Formula & Symmetry & Theory & Remark & ΔE_mix vs. F-43m YAg4In and F-43m YAu4In [meV/atom] \\
\hline
InAu2Ag2Y & #44 & DFT (LDA) & doubtful: the cell and its end members may not have kept one structure & -33.89 \\
InAuAg3Y & #160 & DFT (LDA) & doubtful: the cell and its end members may not have kept one structure & -25.50 \\